According to r2SCAN, ordered Ga$_{0.125}$Al$_{0.875}$N (Cm) has a n(Ga 4s) per atom summed over filled states of 0.7, a barycentre of the filled part of the Ga 4s band referenced to the valence band edge E$_v$ of -6.90 eV, a n(Ga 4p) per atom summed over filled states of 1.0, a barycentre of the filled part of the Ga 4p band referenced to the valence band edge E$_v$ of -2.88 eV, a n(Al 3p) per atom summed over filled states of 0.8 and a barycentre of the filled part of the Al 3p band referenced to the valence band edge E$_v$ of -3.02 eV.

According to r2SCAN, MoCrB3 (Cmcm) has a largest spin magnetic moment in an atom-centered sphere of 1.47 Bohr magnetons.

According to r2SCAN+rVV10, Cd$_3$AsI$_3$ (Pm) has an electron effective mass along b of 0.14 m₀, an electron effective mass at 16° from c* of 0.18 m₀ and an electron effective mass at 16° from the a axis of 0.21 m₀.

According to r2SCAN, Sc$_7$S (Cmcm) has a heat of formation of -0.47 eV per atom.

At the r2SCAN+U level, Ba$_8$Mn$_8$O$_{21}$ (Pm) shows a mean net atomic charge of Ba from Bader analysis of 1.58 e, a mean net atomic charge of Mn from Bader analysis of 1.76 e and a mean net atomic charge of O from Bader analysis of -1.27 e.

At the r2SCAN level, Yb(BH$_4$)$_2$ (ytterbium(II) borohydride) (P4$_2$/m) shows an energy offset between the first and second valence bands of 0.00 eV.

At the r2SCAN+rVV10 level, Ba2Ni2Si (R-3m) shows a 450 nm reflectance of 46 %, a 550 nm reflectance of 45 %, a 633 nm reflectance of 48 % and a 650 nm reflectance of 48 %.

At the r2SCAN level, TlRa$_2$Ca$_3$Cu$_4$O$_{11}$ (Pmm2) shows a n(O 2p) per atom summed over filled states of 5.2 and an occupied O 2p band center relative to the Fermi level of -2.37 eV.